First-principles data

Q: What does MACE-MPA-0 (machine-learned potential) give for Hg2Mg2Sr (space group I4/mmm)?
A: The formation energy is -0.36 eV/atom.

Q: What does r2SCAN give for CuLa2PtZn4 (space group Amm2)?
A: The formation energy is -0.54 eV/atom.